First-principles data

compound	system	theory	remark	result
cyclo[CCH(O)CH₂CH₂CCHCH₂CH₂]* on Ir(100)	-	rev-vdW-DF2	this method missed its lab check; some starts fell apart, so it may be short-lived	formation energy (against H2O(g), CH4(g) and H2(g)) 5.92 eV
α-quartz SiO₂(0001) slab with 9.7 F per nm², in which 4.2 O per nm² had each been exchanged for 2 F	reaction O(surface) + 2 HF(g) → 2 F(surface) + H2O(g), 1.44 nm² surface cell	RPBE//r2SCAN+rVV10	not checked against measurements	mean reaction energy (from zero up to this coverage) -0.70 eV; mean reaction energy (from 2.8 per nm² up to this coverage) -0.76 eV
unmodified silver (111)	ordered monolayer of the sulfonic acid C8H18O3S (R-SO3H → RSO3* + ½ H2, R = octyl), 3.47 molecules/nm², 1 per cell	optB88-vdW on rev-vdW-DF2 geometries	not checked against measurements	reaction energy per molecule (from the uncoated surface and the gas, negative if favourable) -1.72 eV
gallium nitride GaN	Sc_Ga-Mn_Ga, charge +2, spin 1, about Cs symmetry, nucleus: Ga with 4 N at 1.92 to 2.04 Å, 3.21 Å from the atom with the most spin, mean of 2 alike	DD-PBE0 on HSE06 geometries	the isotropic part lacks core polarization	isotropic ⁶⁹Ga hyperfine coupling a 23.8 MHz; axial ⁶⁹Ga hyperfine coupling b (A∥ = a + 2b) 1.93 MHz
reaction Hf(CH3OH)(MeCp)2(NH2)* → Hf(MeCp)2(NH2)* + CH3OH* on Hf/N-terminated HfN(100)	-	rev-vdW-DF2	this method missed its lab check	activation barrier from the adsorbed reactant 0.55 eV
amorphous In-Ga-O with In:Ga = 1:1	12 O atoms (those within 4 Å of the defect) at an O vacancy (charge 0; the missing O was bonded to 1 In and 2 Ga; nearest metals Ga at 1.4 Å, In at 1.9 Å, Ga at 2.2 Å, In at 3.6 Å and Ga at 3.7 Å)	r2SCAN	not checked against measurements; a learned potential made the glass	mean initial-state O 1s binding-energy shift (relative to the same atoms without the defect) 0.11 eV
amorphous In-Zn-O with In:Zn = 1:1	O atom (bonded to 2 In and 2 Zn at 2.01 to 2.36 Å), non-defective cell, melt-quench realization 5	r2SCAN with semicore states	such values missed their lab check; a learned potential made the glass	quadrupole coupling C_Q of ¹⁷O 2.08 MHz
Si	Te_Si-Sn_Si, charge 0, atom: Te with 3 Si at 2.63 to 2.66 Å and 1 Sn at 2.85 Å, part of the defect	r2SCAN ΔSCF	such values missed their lab check, which had only other elements; one k-point can split like atoms by about 0.3 eV	initial-state part of the Te 3d shift (relative to Te on Si's site at charge +2) -1.18 eV
gaseous Mn(CF3)(CO)5	name: pentacarbonyl(trifluoromethyl)manganese	ωB97X-D3(BJ)	-	zero-point energy 1.567 eV
In substituting for Al near the a-Al₂O₃/a-In₃GaZn₂O₈ interface	distance to interface 2 = 1.1 Å, in a-Al₂O₃, O coordination number 4	HSE06	one site in one model; shallow levels aren't counted	stable charge across the gap of amorphous In3GaZn2O8 0.00 e
surface-mediated loss of the CH₃C(CH₃)O ligand, Ti(CH₃C(CH₃)O)* → Ti* + CH₃C(CH₃)O*, on Si/Ti-terminated Ti₅Si₃(0001)	-	harmonic transition-state theory on RPBE//rev-vdW-DF2	-	log10 of the forward rate constant in s⁻¹ (200 °C) 5.6; log10 of the forward rate constant in s⁻¹ (300 °C) 6.8; log10 of the forward rate constant in s⁻¹ (400 °C) 7.6
HfO₂:La (Pca2₁, 12.5% cation-site substitution, 3.12% of O sites vacant for charge balance)	epitaxially strained to the (001) plane of the polar phase at 0% biaxial strain, in its own lowest-energy orientation, single Hf₂₈La₄O₆₂ SQS	PBEsol	not checked against measurements	energy relative to the polar Pca21 film 0.0 meV per formula unit
clean (111) facet of bixbyite-structured In₂O₃	O atom (bonded to H and C, and to In of the surface; donating an H bond to O) of intact adsorbed MeOH, surface coverage 0.56 nm⁻²	PBEsol ΔSCF on r2SCAN+rVV10 geometries	-	core-level O 1s binding energy (from the vacuum level of the adsorbate-free surface, calibrated to one measured line) 538.26 eV; core-level O 1s binding-energy shift (relative to the substrate's own line) 3.16 eV
amorphous In-Zn-O with In:Zn = 5:1	In atom (bonded to 5 O; 3.80 Å from the defect) at interstitial H (charge +1; as a hydroxyl; nearest metals In at 2.4 Å, In at 2.6 Å, Zn at 2.8 Å, In at 2.8 Å and In at 2.8 Å)	r2SCAN	such values missed their lab check, which had only other elements; a learned potential made the glass	quadrupole coupling C_Q of ¹¹⁵In -195 MHz; field-gradient asymmetry η 0.83
aluminum nitride AlN	Hᵢ-Hf_Al, charge 0, atom: N with 3 Al at 1.86 to 1.92 Å and 1 Hf at 2.04 Å, 2.0 Å from the defect	PBEsol ΔSCF on r2SCAN geometries	such values missed their lab check	core-level N 1s binding-energy shift (relative to the perfect crystal) -0.18 eV
the reaction cyclo[C(CH3)(Si)CHCHCHCH]* → (MeCp)* + Si* on Si-terminated ZrSi2(021) (axes c < a < b)	-	optB88-vdW//rev-vdW-DF2	the same calculation in rev-vdW-DF2 missed its lab check	activation barrier from the adsorbed reactant 0.28 eV